According to r2SCAN, YB$_{8}$ (space group R$\bar{3}$m, No. 166) has a K$_{0}$ of 215 GPa.